crystal & space group & case & theory & remark & critical stress σc for rigid cleavage, estimated at the r²SCAN peak-stress opening [GPa] \\
\hline
trigonal silica & P3₁21 & cleavage fracture on (01-12) planes, α-quartz structure, cut between atomic planes 0.23 Å apart, with O outermost on one side and Si on the other & r2SCAN+rVV10 on r2SCAN geometries & not checked against measurements; the indices depend on the axes' setting, which may be turned 180° about c from the usual one & 54.1 \\